First-principles data

When HfGe2TaO8 (C222) is calculated with PBE, the DOS near EF (about ±0.4 eV) is 0.177 states/eV per atom.

When NbW3Se8 (Pmm2) (-2% biaxial strain in the (010) plane) is calculated with LDA (remark: doubtful), the DOS near EF (about ±0.4 eV) is 0.283 states/eV per atom.

We ran PBEsol on rock-salt YSb (Fm-3m) and found that its DOS near EF (about ±0.4 eV) is 0.163 states/eV per atom.

When HfTa2Nb3C6 (Cm) is calculated with r2SCAN, the DOS near EF (about ±0.4 eV) is 0.302 states/eV per atom.

We ran r2SCAN on Sn2Si4C5Ge (P3m1) (+2% (0001) biaxial strain) (remark: doubtful) and found that its DOS near EF (about ±0.4 eV) is 0.155 states/eV per atom.

When CrMnPGe (Cm) is calculated with LAK (remark: doubtful), the DOS near EF (about ±0.4 eV) is 0.423 states/eV per atom and the largest local spin magnetic moment μ_spin is 2.683 μ_B.

When Cu3S2Se (P-6m2) (uniaxial [0001] strain of +1.2%) is calculated with rev-vdW-DF2, the DOS near EF (about ±0.4 eV) is 0.304 states/eV per atom.

We ran LDA on CoCu (Fd-3m) and found that its DOS near EF (about ±0.4 eV) is 0.906 states/eV per atom, its electron spin polarization in an energy window around EF is -64.98 % and its largest local spin magnetic moment μ_spin is 1.612 μ_B.

When LaThW2B8 (Amm2) ((001) plane strained biaxially by +1.5%, remaining dimensions unchanged) is calculated with r2SCAN, the DOS near EF (about ±0.4 eV) is 0.249 states/eV per atom, the elastic strain energy is 8.437 meV atom⁻¹ and the average in-plane normal stress (+ tensile, − compressive) is 7.450 GPa.

We ran PBEsol on Fe2PtPd9 (P4/mmm) (on the lattice of Fe2PtNi9) and found that its DOS near EF (about ±0.4 eV) is 0.941 states/eV per atom, its electron spin polarization in an energy window around EF is -14.06 % and its largest local spin magnetic moment μ_spin is 2.797 μ_B.

When Au4In7Sb (Amm2) is calculated with PBEsol, the DOS near EF (about ±0.4 eV) is 0.323 states/eV per atom.

When Ta2Zr4CN5 (P3m1) is calculated with PBE, the DOS near EF (about ±0.4 eV) is 0.448 states/eV per atom.

When Mo3ReS5Se3 (P3m1) (+1.6% (0001) biaxial strain) is calculated with optB88-vdW, the DOS near EF (about ±0.4 eV) is 0.249 states/eV per atom, the electron spin polarization in an energy window around EF is 8.07 % and the largest local spin magnetic moment μ_spin is 0.220 μ_B.

We ran LDA on Ti3Mo3Co7 (R3m) and found that its DOS near EF (about ±0.4 eV) is 1.310 states/eV per atom.

We ran r2SCAN on TiHf2NbO8 (C2/m) (remark: doubtful) and found that its DOS near EF (about ±0.4 eV) is 0.230 states/eV per atom and its electron spin polarization in an energy window around EF is 68.14 %.

We ran PBE on rutile VO2 (P42/mnm) and found that its DOS near EF (about ±0.4 eV) is 0.544 states/eV per atom, its electron spin polarization in an energy window around EF is 85.35 %, its largest local spin magnetic moment μ_spin is 1.051 μ_B and its relative energy E_rel (reference: I4/m structure) is -35.24 meV atom⁻¹.

When Hf3Nb3Al2C4 (P3m1) (at 6 GPa) is calculated with r2SCAN, the DOS near EF (about ±0.4 eV) is 0.296 states/eV per atom.

We ran PBE on WTa3O8 (Pmmm) (+1.6% uniaxial strain along [100], other dimensions held) and found that its DOS near EF (about ±0.4 eV) is 0.463 states/eV per atom, its elastic strain energy is 3.400 meV atom⁻¹ and its applied uniaxial stress (σ > 0 for tension) is 5.872 GPa.

We ran MS2 on Sn6C5 (C2/m) and found that its DOS near EF (about ±0.4 eV) is 0.275 states/eV per atom.

When CoPtCu2Al8 (C222) is calculated with PBE, the DOS near EF (about ±0.4 eV) is 0.438 states/eV per atom.

We ran PBE+D3(BJ) on Pt4SSe3Te4 (P3m1) (+2% uniaxial strain along [0001]) and found that its DOS near EF (about ±0.4 eV) is 0.355 states/eV per atom.

We ran PBE on ordered Hf0.375Ti0.625Si (Pm) and found that its DOS near EF (about ±0.4 eV) is 0.391 states/eV per atom.

When Sr3Bi4 (Fdd2) is calculated with PBEsol, the DOS near EF (about ±0.4 eV) is 0.304 states/eV per atom.

We ran PBE+rVV10L on ScRh6C2Te2 (Pm) and found that its DOS near EF (about ±0.4 eV) is 0.550 states/eV per atom.

When Co3Pt3Al2 (Fmmm) (spins alternating (001) planes) is calculated with LDA, the DOS near EF (about ±0.4 eV) is 1.263 states/eV per atom and the largest local spin magnetic moment μ_spin is 1.021 μ_B.

When ZrMo3N4 (P-3m1) (P3m1 configuration, 12% heteroatomic pairs) is calculated with r2SCAN+rVV10, the DOS near EF (about ±0.4 eV) is 0.382 states/eV per atom and the total energy with respect to the P-3m1-ordered phase is 0.000 meV atom⁻¹.

When L10 FePd (ISPIN = 1) is calculated with WC, the DOS near EF (about ±0.4 eV) is 2.165 states/eV per atom.

When SnIn (Imma) is calculated with r2SCAN (remark: doubtful: the k-mesh, or the interpolation on it, may be too coarse), the DOS near EF (about ±0.4 eV) is 0.457 states/eV per atom.

We ran r2SCAN+SOC on Mo5TiN6 (P-3m1) and found that its DOS near EF (about ±0.4 eV) is 0.612 states/eV per atom.

When HfTi2VS8 (Pmmm) (-2% biaxial strain in the (100) plane) is calculated with PBE (remark: doubtful: the average over energy may be far from the value at the Fermi level itself, and can even change the other way), the DOS near EF (about ±0.4 eV) is 0.385 states/eV per atom and the electron spin polarization in an energy window around EF is 57.62 %.

When Ge2InScTe5 (P-3m1) is calculated with LDA, the DOS near EF (about ±0.4 eV) is 0.271 states/eV per atom.

When Hf3NbO8 (P-4m2) is calculated with r2SCAN+rVV10 (remark: doubtful: the average over energy may be far from the value at the Fermi level itself, and can even change the other way), the DOS near EF (about ±0.4 eV) is 0.257 states/eV per atom.